1. cubic PrAlO3 in Pm-3m: r2SCAN shifted to the HSE06 gap (remark: 4f levels left out) refractive index extrapolated to infinite wavelength 2.02, high-frequency relative permittivity 4.09, n at 589 nm 2.05, reciprocal dispersive power 45, lowest photon energy with direct absorption coefficient α_dir ≥ 1 μm⁻¹ 5.82 eV, calculated optical absorption onset relative to E_g 1.48 eV
2. rhombohedral SrIrGa2 in R-3m: r2SCAN bandwidth of hyperbolic dispersion 0.24 eV, average interband contribution to Im(ε) in the 800–2500 nm range 22